When Sr2Au4In3 (Cmce) is calculated with r2SCAN, the ⟨V$_{Bader}$⟩(Sr) is 19.3 Å^3, the ⟨V$_{Bader}$⟩(Au) is 28.9 Å^3 and the ⟨V$_{Bader}$⟩(In) is 21.2 Å^3. We ran r2SCAN on the silver gold antimonide Ag$_{6}$AuSb (P4/mmm) and found that its ⟨V$_{Bader}$⟩(Ag) is 17.3 Å^3, its ⟨V$_{Bader}$⟩(Au) is 20.4 Å^3 and its ⟨V$_{Bader}$⟩(Sb) is 22.3 Å^3. When Br1 Cd2 Sb3 (C2/c) is calculated with r2SCAN+rVV10, the ⟨V$_{Bader}$⟩(Cd) is 24.4 Å^3, the ⟨V$_{Bader}$⟩(Sb) is 34.8 Å^3 and the ⟨V$_{Bader}$⟩(Br) is 38.9 Å^3. We ran r2SCAN on Mg3Au4 (I4/mmm) and found that its ⟨V$_{Bader}$⟩(Mg) is 5.6 Å^3 and its ⟨V$_{Bader}$⟩(Au) is 26.4 Å^3. When berthierite (FeSb$_{2}$S$_{4}$) (Pnma) is calculated with r2SCAN, the ⟨V$_{Bader}$⟩(Fe) is 11.1 Å^3, the ⟨V$_{Bader}$⟩(Sb) is 22.5 Å^3 and the ⟨V$_{Bader}$⟩(S) is 25.1 Å^3. When the sodium lithium cobalt chloride NaLiCoCl$_{4}$ (C2) is calculated with r2SCAN+U+rVV10, the ⟨V$_{Bader}$⟩(Na) is 8.9 Å^3, the ⟨V$_{Bader}$⟩(Li) is 3.8 Å^3, the ⟨V$_{Bader}$⟩(Co) is 12.3 Å^3 and the ⟨V$_{Bader}$⟩(Cl) is 32.3 Å^3. We ran r2SCAN on MgCo2Ga (P4/mmm) and found that its ⟨V$_{Bader}$⟩(Mg) is 4.9 Å^3, its ⟨V$_{Bader}$⟩(Co) is 15.9 Å^3 and its ⟨V$_{Bader}$⟩(Ga) is 14.7 Å^3. When FeGe$_{2}$ (iron digermanide) (I4/mcm) is calculated with r2SCAN, the ⟨V$_{Bader}$⟩(Fe) is 11.4 Å^3 and the ⟨V$_{Bader}$⟩(Ge) is 15.8 Å^3.